First-principles data

crystal  symmetry  experiment  method  result
AgBiBr₄  P2/m, #10  -  r2SCAN+rVV10  average net Bader charge per Ag atom 0.51 e; average net Bader charge per Bi atom 1.51 e; average net Bader charge per Br atom -0.51 e
Li₂NaSe₄Ta  P-42m, #111  -  r2SCAN+rVV10  K/G 2.76; longitudinal sound velocity 2.11 km/s; transverse elastic wave velocity v_t 1.04 km/s; average sound velocity 1.17 km/s; Debye temperature T_D 108 K; minimum phonon thermal conductivity 0.22 W/(m·K)
Ag₂Cl₆Pu  P2₁/c, #14  -  r2SCAN+rVV10 shifted to the HSE06 gap  theoretical optical absorption onset relative to E_g 0.05 eV; E_onset (direct absorption, α = 10/μm) 1.87 eV; direct absorption coefficient at 589 nm 13 per μm; photovoltaic efficiency limit of a 0.5 μm film from direct optical transitions 31.1 %
La3Ga5SiO14  P3  -  r2SCAN  lanthanum electric field gradient (V_zz) -12.6 ×10²¹ V/m²; electric field gradient asymmetry η at the lanthanum nucleus 0.39; size of the La NMR quadrupolar coupling C_Q 62.8 MHz; highest nuclear quadrupole resonance frequency of lanthanum 13.3 MHz; silicon electric field gradient (V_zz) -2.15 ×10²¹ V/m²; electric field gradient asymmetry η at the silicon nucleus 0.00
GeHg₂O₄  Fddd, #70  -  r2SCAN  bulk elastic modulus 69 GPa
Bi₄CaIn₂Sr₂  C2/m, #12  -  r2SCAN+rVV10  elastic constant C11 54.5 GPa; elastic constant C12 25.3 GPa; elastic constant C13 18.7 GPa; elastic constant C22 49.7 GPa; elastic constant C23 31.4 GPa; elastic constant C33 26.5 GPa
CoGa₃Mg₂  Cmcm, #63  -  r2SCAN  worst-axis resistivity scaling figure of merit ρ_0 × λ 31.2 ×10⁻¹⁶ Ω m²
Au₅InZn₃  P6₃/mcm, #193  -  r2SCAN  E_form -0.14 eV atom⁻¹
Al₄NiY  Cmcm, #63  -  r2SCAN  density of states at the Fermi level 0.32 per eV per atom
PbO  I4/m  -  r2SCAN+rVV10  number of electrons in occupied 6s states per Pb atom 1.7; normalized first moment of the occupied Pb 6s projected density of states about the VBM -6.25 eV; number of electrons in occupied 6p states per Pb atom 1.2; normalized first moment of the occupied Pb 6p projected density of states about the VBM -2.76 eV; number of electrons in occupied 2p states per O atom 4.9; normalized first moment of the occupied O 2p projected density of states about the VBM -2.60 eV
CrGaO₆Pt  P4₂nm, #102  -  r2SCAN  size of the Cr NMR quadrupolar coupling C_Q 23.4 MHz; highest nuclear quadrupole resonance frequency of chromium 12.3 MHz
Hf  Cmcm, #63  -  r2SCAN  interband ε_2 at 0.5 eV 55; interband ε_2 at 0.75 eV 37; interband ε_2 at 1 eV 31; interband ε_2 at 1.25 eV 29; interband ε_2 at 1.5 eV 26; interband ε_2 at 2 eV 25
C₆N₆O₃  P6₃/m, #176  -  HSE06  theoretical E_g 3.55 eV
B₂H₈KNa  R-3m, #166  -  r2SCAN  average Bader volume of K 20.3 Å³; average Bader volume of Na 9.5 Å³; average Bader volume of B 3.9 Å³; average Bader volume of H 10.7 Å³
MnNpO₆Pa  P2₁/c, #14  -  r2SCAN+U  magnetic moment per atom 0.00 μB/atom
Ca8PtAg2  C2/m  -  r2SCAN  reflectivity (450 nm) 55 %; reflectivity (550 nm) 63 %; reflectivity (633 nm) 67 %; reflectivity (650 nm) 68 %
CaO₆TeZr  P-31c, #163  -  r2SCAN  energy spacing of the two uppermost valence bands 0.00 eV
cubic Li3Bi  Fm-3m  formation enthalpy -224 kJ/mol, or -0.581 eV/atom (BiF3 type (D0_3), 298 K)  r2SCAN  E_form -0.62 eV atom⁻¹
CaGa₄MgPt₂  Amm2, #38  -  r2SCAN  average Bader volume of Ca 12.6 Å³; average Bader volume of Mg 6.7 Å³; average Bader volume of Pt 26.5 Å³; average Bader volume of Ga 17.7 Å³
CsF₄LiNa₂  Cmcm, #63  -  r2SCAN+SOC  spin-orbit-induced spin splitting in the valence band 0.00 meV; spin-splitting parameter α of the valence band 0.00 eV Å; spin-orbit-induced spin splitting in the conduction band 0.00 meV; coefficient α of the linear-in-k spin splitting in the conduction band 0.00 eV Å
C₁₂H₈CdN₈S₂  P-1, #2  -  r2SCAN+rVV10  elastic constant C44 15.4 GPa; elastic constant C55 13.8 GPa; elastic constant C66 19.0 GPa; elastic constant C14 -9.2 GPa; elastic constant C15 -10.6 GPa; elastic constant C16 11.9 GPa
AlFe₃  R-3m, #166  -  r2SCAN  interband ε_2 at 3 eV 12; interband ε_2 at 5 eV 6.7
rhombohedral Br₃CsGe  R3m, #160  -  r2SCAN+rVV10  cesium electric field gradient (V_zz) 0.80 ×10²¹ V/m²; electric field gradient asymmetry η at the cesium nucleus 0.00; size of the Cs NMR quadrupolar coupling C_Q 0.067 MHz; highest nuclear quadrupole resonance frequency of cesium 0.014 MHz; germanium electric field gradient (V_zz) -3.14 ×10²¹ V/m²; electric field gradient asymmetry η at the germanium nucleus 0.00
CrCuIrO₆  P-31c, #163  -  r2SCAN  magnetic moment per atom 0.00 μB/atom